First-principles data

| crystal | space group | method | result |
|---|---|---|---|
| Zn$_6$CaSr$_5$ | Cmmm | DFT-r2SCAN | ⟨V$_{Bader}$⟩(Sr) 21.8 Å^3; ⟨V$_{Bader}$⟩(Ca) 16.5 Å^3; ⟨V$_{Bader}$⟩(Zn) 35.9 Å^3 |
| TiFeNaO$_4$ | Pmc2$_1$ | r2SCAN+U | ⟨V$_{Bader}$⟩(Na) 7.6 Å^3; ⟨V$_{Bader}$⟩(Fe) 7.7 Å^3; ⟨V$_{Bader}$⟩(Ti) 6.8 Å^3; ⟨V$_{Bader}$⟩(O) 12.8 Å^3 |
| LiCe3S6 | Cmc21 | DFT-r2SCAN | ⟨V$_{Bader}$⟩(Li) 3.9 Å^3; ⟨V$_{Bader}$⟩(Ce) 19.0 Å^3; ⟨V$_{Bader}$⟩(S) 29.6 Å^3 |
| CsCaHCl2 | P4/mmm | r2SCAN+rVV10 | ⟨V$_{Bader}$⟩(Cs) 36.4 Å^3; ⟨V$_{Bader}$⟩(Ca) 13.7 Å^3; ⟨V$_{Bader}$⟩(H) 18.2 Å^3; ⟨V$_{Bader}$⟩(Cl) 33.0 Å^3 |
| PbCa$_2$O$_4$ | Pbam | DFT-r2SCAN | ⟨V$_{Bader}$⟩(Ca) 11.9 Å^3; ⟨V$_{Bader}$⟩(Pb) 14.1 Å^3; ⟨V$_{Bader}$⟩(O) 14.7 Å^3 |
| AlGa$_2$PdLa | I-4m2 | DFT-r2SCAN | ⟨V$_{Bader}$⟩(La) 22.4 Å^3; ⟨V$_{Bader}$⟩(Pd) 22.3 Å^3; ⟨V$_{Bader}$⟩(Ga) 21.3 Å^3; ⟨V$_{Bader}$⟩(Al) 11.3 Å^3 |
| C$_{14}$H$_{10}$Br$_2$Cu$_2$N$_4$ | C2/c | r2SCAN+rVV10 | ⟨V$_{Bader}$⟩(Cu) 13.9 Å^3; ⟨V$_{Bader}$⟩(C) 10.0 Å^3; ⟨V$_{Bader}$⟩(N) 13.0 Å^3; ⟨V$_{Bader}$⟩(H) 6.4 Å^3; ⟨V$_{Bader}$⟩(Br) 39.1 Å^3 |
| Fr2AgBiF6 | Fm-3m, #225 | DFT-r2SCAN | ⟨V$_{Bader}$⟩(Fr) 38.3 Å^3; ⟨V$_{Bader}$⟩(Ag) 19.3 Å^3; ⟨V$_{Bader}$⟩(Bi) 16.9 Å^3; ⟨V$_{Bader}$⟩(F) 16.0 Å^3 |
| C$_{13}$H$_{12}$N$_4$O$_2$S$_2$ | P-1 | r2SCAN+rVV10 | ⟨V$_{Bader}$⟩(C) 9.1 Å^3; ⟨V$_{Bader}$⟩(H) 6.0 Å^3; ⟨V$_{Bader}$⟩(O) 13.2 Å^3; ⟨V$_{Bader}$⟩(N) 15.2 Å^3; ⟨V$_{Bader}$⟩(S) 24.7 Å^3 |
| VZr$_3$S$_8$ | R-3m | r2SCAN+rVV10 | ⟨V$_{Bader}$⟩(Zr) 12.2 Å^3; ⟨V$_{Bader}$⟩(V) 9.2 Å^3; ⟨V$_{Bader}$⟩(S) 27.6 Å^3 |
| Sc6Ir5Cu | Immm | DFT-r2SCAN | ⟨V$_{Bader}$⟩(Sc) 9.7 Å^3; ⟨V$_{Bader}$⟩(Ir) 24.7 Å^3; ⟨V$_{Bader}$⟩(Cu) 17.4 Å^3 |
| Ru$_3$NbHf$_2$ | P4/mmm | DFT-r2SCAN | ⟨V$_{Bader}$⟩(Hf) 12.7 Å^3; ⟨V$_{Bader}$⟩(Nb) 13.7 Å^3; ⟨V$_{Bader}$⟩(Ru) 19.9 Å^3 |
| LaTa2O6 | C2/m | DFT-r2SCAN | ⟨V$_{Bader}$⟩(La) 19.4 Å^3; ⟨V$_{Bader}$⟩(Ta) 9.7 Å^3; ⟨V$_{Bader}$⟩(O) 14.9 Å^3 |
| BaB$_2$H$_6$ | R3m | r2SCAN+rVV10 | ⟨V$_{Bader}$⟩(Ba) 26.8 Å^3; ⟨V$_{Bader}$⟩(B) 5.2 Å^3; ⟨V$_{Bader}$⟩(H) 10.4 Å^3 |
| Fe$_2$BiSi$_2$O$_9$ | P1 | r2SCAN+U+rVV10 | ⟨V$_{Bader}$⟩(Bi) 21.8 Å^3; ⟨V$_{Bader}$⟩(Fe) 7.2 Å^3; ⟨V$_{Bader}$⟩(Si) 2.7 Å^3; ⟨V$_{Bader}$⟩(O) 14.7 Å^3 |
| Rb2CePaTe4 | P2/m | r2SCAN+rVV10 | ⟨V$_{Bader}$⟩(Rb) 29.8 Å^3; ⟨V$_{Bader}$⟩(Ce) 23.4 Å^3; ⟨V$_{Bader}$⟩(Pa) 25.1 Å^3; ⟨V$_{Bader}$⟩(Te) 50.7 Å^3 |
| CoLaSrO$_4$ | I4mm | r2SCAN+U | ⟨V$_{Bader}$⟩(Sr) 15.4 Å^3; ⟨V$_{Bader}$⟩(La) 17.7 Å^3; ⟨V$_{Bader}$⟩(Co) 7.1 Å^3; ⟨V$_{Bader}$⟩(O) 12.2 Å^3 |
| Cu$_3$NiMg$_4$ | P4/mmm | DFT-r2SCAN | ⟨V$_{Bader}$⟩(Mg) 5.7 Å^3; ⟨V$_{Bader}$⟩(Ni) 24.3 Å^3; ⟨V$_{Bader}$⟩(Cu) 23.7 Å^3 |
| Na2BaPbSb2 | Pmc21 | r2SCAN+rVV10 | ⟨V$_{Bader}$⟩(Na) 11.1 Å^3; ⟨V$_{Bader}$⟩(Ba) 30.4 Å^3; ⟨V$_{Bader}$⟩(Pb) 36.2 Å^3; ⟨V$_{Bader}$⟩(Sb) 54.1 Å^3 |
| AuLaBaTe$_3$ | Pnma | r2SCAN+rVV10 | ⟨V$_{Bader}$⟩(Ba) 28.5 Å^3; ⟨V$_{Bader}$⟩(La) 22.8 Å^3; ⟨V$_{Bader}$⟩(Au) 26.9 Å^3; ⟨V$_{Bader}$⟩(Te) 41.2 Å^3 |
| Zn$_2$Ni$_7$Y$_3$ | R-3m | DFT-r2SCAN | ⟨V$_{Bader}$⟩(Y) 14.7 Å^3; ⟨V$_{Bader}$⟩(Ni) 15.0 Å^3; ⟨V$_{Bader}$⟩(Zn) 13.5 Å^3 |
| Nb2(PO4)3 | C2/c | DFT-r2SCAN | ⟨V$_{Bader}$⟩(Nb) 9.5 Å^3; ⟨V$_{Bader}$⟩(P) 2.8 Å^3; ⟨V$_{Bader}$⟩(O) 16.5 Å^3 |
| MoCa$_3$O$_6$ | R-3 | DFT-r2SCAN | ⟨V$_{Bader}$⟩(Ca) 12.0 Å^3; ⟨V$_{Bader}$⟩(Mo) 8.4 Å^3; ⟨V$_{Bader}$⟩(O) 15.6 Å^3 |
| Sn$_3$Mg$_2$Ca | Cmmm | DFT-r2SCAN | ⟨V$_{Bader}$⟩(Ca) 14.3 Å^3; ⟨V$_{Bader}$⟩(Mg) 8.7 Å^3; ⟨V$_{Bader}$⟩(Sn) 38.8 Å^3 |